Computed values

At the harmonic transition-state theory on optB88-vdW//rev-vdW-DF2 level, the reaction SiCl3OH* → SiCl2OH* + Cl* on Si-terminated tetragonal MoSi2(112) (remark: the same calculation in rev-vdW-DF2 missed its lab check on barriers) shows a log10(kf/s⁻¹) at 200 °C of 4.2, a log10(kf/s⁻¹) at 300 °C of 5.6, a log10(kf/s⁻¹) at 400 °C of 6.5, a log10 of the reverse rate constant in s⁻¹ at 300 °C, per site at unit coverages of -3.7 and a log10 of the reactive sticking coefficient at 300 °C of -6.1. According to rev-vdW-DF2//r2SCAN+rVV10, the reaction SiH4(g) → SiH3* + H* (dissociative adsorption) at the two atoms of one dimer (bare As and bare As) on clean GaAs(001) beta2(2x4) (top-layer dimer, 2.55 nm² cell) (remark: r2SCAN+rVV10 missed its lab check on barriers; a lower path may exist) has an Ea from the adsorbed state of 1.92 eV, a TS energy vs. separated reactants of 1.64 eV, a ΔE‡_rev of 1.18 eV and an effective energy barrier (largest climb from any state to any later state on the path) of 1.92 eV. According to HSE06-D3(BJ)//r2SCAN+rVV10, the reaction SiCl3* → SiCl2* + Cl* (decomposition of an adsorbed fragment; the group's Cl moves to a surface Ge atom that is two bonds from its site, and its Si atom bonds to a surface Ge atom that is two bonds from its site) at the two atoms of one dimer (Ge-SiCl3 and Ge-Cl) on Si(001) 2×1 surface with the first layer replaced by Ge, without co-adsorbates (2.36 nm² supercell) (remark: not checked against measurements; a state with two lone dangling bonds may have a lower, spin-polarized form) has a reaction energy, E(products) − E(reactants) of 0.33 eV. According to r2SCAN with spin–orbit coupling, orthorhombic MoPt in Pmma (structure optimized with r2SCAN, axes chosen so that c > a > b) has a ballistic-limit conductance per cross-sectional area, current crossing the (111) plane of 0.822 ×10¹⁵ S/m². At the r2SCAN+rVV10 level, AsH3 adsorbed on AlN(0001), with NH2 on three in four of the top Al atoms and NH3 on the rest (coverage 1.00 per nm², intact) (remark: the slab has an unscreened polarization field) shows a closest-contact distance between adsorbate As and surface N atoms not bonded to each other of 3.31 Å and a maximum adsorption-induced As–H bond length change of 0.006 Å. At the DFT-HSE06 level, S on O's site in cubic Sc2O3 in Ia-3 (remark: a further charge may be stable) shows a highest thermodynamically stable charge state of 6 e and a q_min (lowest stable charge state) of 0.00 e. At the r2SCAN molecular dynamics level, one impact of a neutral 50 eV Ar atom on bromine-terminated silicon (100) in the 2×1 reconstruction (one Br at each end of every dimer) (incident at 75° from the normal, on a line that passes 1.68 Å from Br 2.1 Å above the top and 0.29 Å from Br 2.1 Å above the top, slab at 0 K, depths below the host's highest atom, negative above it) (remark: one trajectory, not a mean) shows a distance of the incident particle from the nearest target atom 25.9 fs into the simulation of 2.54 Å, a distance of the incident particle from the nearest target atom 30.2 fs into the simulation of 2.30 Å, a distance of the incident particle from the nearest target atom 55.7 fs into the simulation of 2.67 Å, a distance of the incident particle from the nearest target atom 81.5 fs into the simulation of 2.10 Å, a distance of the incident particle from the nearest target atom 84.2 fs into the simulation of 2.04 Å and a distance of the incident particle from the nearest target atom 99.1 fs into the simulation of 3.16 Å. At the ωB97M(2)//PBE0-D3(BJ) level, the gas-phase reaction WCl5(OiPr) → WCl5 + OiPr (remark: not checked against measurements; spin-orbit coupling is treated only roughly) shows a BDE at 298 K of 294.3 kJ/mol. At the ωB97X-D3(BJ) level, the product complex of the gas-phase reaction Si(CH3)3(N(CH3)2) + Si(OH)3(Si(OH)3) → Si(CH3)3(Si(OH)3) + Si(OH)3(N(CH3)2) (singlet; second reactant: a molecular model of an oxygen vacancy, which is an Si-Si bond; surface modeled: silica) shows a S − S(separated reactants) at 298 K and 1 bar of -192.6 J/(mol K) and a net Hirshfeld charge on the first reactant moiety of 0.02 e. At the DFT-PBEsol level, La-doped, O-deficient tetragonal Hf0.5Zr0.5O2 (P42/nmc) with La on 6.25% of cation sites and compensating vacancies on 1.56% of O sites (lattice-matched to the polar phase's (111) plane under -1% biaxial strain, own minimum-energy orientation, cation disorder from a single Hf15Zr15La2O63 SQS) (remark: the same calculation in r2SCAN+rVV10 missed its lab check; the tetragonal cell is distorted, and is tetragonal only on average) shows a relative energy (polar Pca2_1 film = 0) of 7.3 meV per formula unit. At the r2SCAN on rescaled PBEsol geometries level, a free-standing 0.68 nm thick (111) film of Pt in Fm-3m (3 atomic layers, 300 K, current along [1-21]) (remark: not checked against measurements) shows a Sharvin conductance per unit width of 15.3 G₀/nm, a conductance per unit cross-section in the ballistic limit of 1.74 ×10¹⁵ S/m², a ballistic conductance per area normalized to the bulk value of 0.845 and a ratio of electrical conductivity to that of the bulk for a common constant relaxation time of 0.730. At the r2SCAN + a Boltzmann size-effect model level, Pt2Al3 in P-3m1 ((11-20) top surface, current in that plane and perpendicular to [0001], single crystal with fully diffuse surfaces) (remark: not checked against measurements; its bulk resistivity comes from a calculation that missed its lab check) shows a thin-film resistivity at 295 K and 5 nm thickness of 17.0 uOhm cm, a thin-film resistivity at 295 K and 10 nm thickness of 11.6 uOhm cm and a thin-film resistivity at 295 K and 20 nm thickness of 8.49 uOhm cm. At the optB88-vdW//rev-vdW-DF2 level, an adlayer of EtCp on Co/Si-terminated CoSi(100) (1.56 nm² cell) (remark: not checked against measurements; at best metastable in rev-vdW-DF2) shows an average formation energy per adsorbate at a coverage of 5.1 nm⁻², relative to gas-phase CH4 and H2 of 6.81 eV. At the ωB97M-V/SMD//B3LYP-D4 level, the oxidation of the Si–Si bond in the silicon cluster model SiH2(OH)–SiH2SiH3 by aqueous peracetic acid (reactants plus 3 explicit H2O, etchant conc. 1 M, multistep oxidative route) (remark: this method missed its lab check) shows a gas-phase electronic contribution to ΔG‡ at 25 °C of 17.1 kJ/mol, an implicit-solvent correction to the activation free energy at 25 °C of 2.5 kJ/mol, a ΔZPE term of the free-energy barrier ΔG‡ at 25 °C of 6.7 kJ/mol, a thermal correction to ΔH‡ at 25 °C (ZPE not included) of -3.8 kJ/mol and a −TΔS contribution to ΔG‡ at 25 °C of 62.7 kJ/mol. According to r2SCAN molecular dynamics, the recoil ejection of Cl from the surface of Cl-modified Cu(110) (1.4 Cl nm⁻² added to the bare surface) (momentum imparted along the outward normal to the topmost atom, Cl, held to the surface by 2 Cl-Cu bonds, 0.72 nm² surface cell at 0 K) (remark: this method missed its lab check on differences between elements' cohesive energies; the fragment may still share charge with the slab where its flight was stopped; from the kinematics of one elastic head-on hit from behind, so not a sputtering threshold) has a minimum He ion energy needed to transfer the threshold recoil energy of 10.7 eV, a minimum Ne ion energy needed to transfer the threshold recoil energy of 4.20 eV, a minimum Ar ion energy needed to transfer the threshold recoil energy of 3.90 eV, a minimum Kr ion energy needed to transfer the threshold recoil energy of 4.65 eV, a minimum Xe ion energy needed to transfer the threshold recoil energy of 5.81 eV and a threshold electron energy for knock-on ejection of 59.4 keV. According to r2SCAN+rVV10, the reaction Si-O + H2O → Si-OH + H-O of one molecule with one Si-O bond in densified amorphous SiO2 (at one 1.61 Å bond picked as typical, with the attacked Si bonded to 4 O, and the leaving O to 2 Si at an angle of 143° to the bond) (remark: this method missed its lab check on reaction energies; the glass is a bond-switching model) has a ΔG of reaction at 25 °C, 1 bar per gas of 1.46 eV, a ΔG of reaction at 400 °C, 1 bar per gas of 2.06 eV and a ΔG of reaction at 900 °C, 1 bar per gas of 2.81 eV. According to DFT-r2SCAN, fcc Al(111) under a graphene monolayer (in-plane cell area 111 Å²) (remark: not checked against measurements) has a k∥-conserving fraction of electron reflection of 1 and a probability of electron reflection into another band of 0.03. According to r2SCAN on r2SCAN+rVV10 geometries, reacted Si2Cl6 (split into Cl5Si2 (on O) and Cl (on Ga)) on amorphous InGaZnO4 with a surface OH density of 6.9 nm⁻² (coverage 0.86 × 10¹⁴ cm⁻²) (remark: one small patch, and a learned potential made the glass; the surface is metastable, as it has a lower form; other products may be lower) has an adsorbate-induced vacuum level shift relative to the adsorbate-free surface of 0.66 eV. At the one-shot HSE06 on r2SCAN+rVV10 orbitals and geometries level, a free-standing (111) film of 5 cation layers cut from polar orthorhombic (Pca21) Hf0.5Zr0.5O2 (polar axis c, Hf and Zr in alternate planes, in-plane lattice relaxed, with areas as cut, with 1 × (OH⁻ added on the positive face and H⁺ added on the negative face) per 45 Å² cell) (remark: not checked against measurements; sensitive to the arrangement of H; the k-mesh can miss a band edge) shows a bulk-based EA of the positively polarized surface of 1.55 eV and a χ (bulk CBM, P⁻ surface) of 1.44 eV. According to transition-state theory on CCSD(T)//PBE0-D3(BJ), the gas-phase reaction BCl2(NEtMe) → BHCl2 + MeN=CHMe (remark: not checked against measurements) has a log10(k∞/s⁻¹) at 200 °C of -14.8, a log10(k∞/s⁻¹) at 300 °C of -9.9 and a log10(k∞/s⁻¹) at 400 °C of -6.5. At the r2SCAN+rVV10 level, a free-standing HfO2 slab (parent phase: polar orthorhombic Pca21, orientation: (111), cation layers: 5) (polarization along c, HF adsorbed on both sides, 1 per side per 45 Å² surface cell) (remark: not checked against measurements; sensitive to the arrangement of H) shows an electron potential energy in vacuum outside the positive polar surface minus that outside the negative one of -2.20 eV and a change in ionization potential relative to the bare film (from the bulk VBM, averaged over both surfaces) of 0.34 eV. According to DFT-r2SCAN, Cl replacing Co at the Σ11 (113)[1-10] STGB in fluorite-structure CoSi2 (solute replacing Co at 3.6 Å from the GB plane, coverage of 1 atom per 0.94 nm²) (remark: not checked against measurements) has a segregation energy from substitutional solution in the CoSi2 bulk (negative when the solute is bound) of 0.48 eV. According to r2SCAN + T-matrix and Boltzmann transport, a Sn atom occupying a Sb lattice site (SnSb) in zinc-blende AlSb (q = -1, defect density 1×10²⁰ cm⁻³, without phonon-carrier scattering) (remark: this method missed its lab check on dopants that give free carriers; the defect's scattering is probably a little low; the change in the bonds probably reaches beyond the atoms calculated) has a mean phonon relaxation rate due to defect scattering at 0.5 THz of 0.0045 ns⁻¹, a mean phonon relaxation rate due to defect scattering at 1 THz of 0.082 ns⁻¹, a mean phonon relaxation rate due to defect scattering at 1.5 THz of 1.3 ns⁻¹, a mean phonon relaxation rate due to defect scattering at 2 THz of 12 ns⁻¹ and a mean phonon relaxation rate due to defect scattering at 3 THz of 12 ns⁻¹. At the r2SCAN-D4//PBE0-D3(BJ) level, the gas-phase reaction RuF3 → RuF2 + F (remark: not checked against measurements; spin-orbit coupling is treated only roughly) shows a BDE at 298 K of 343.7 kJ/mol.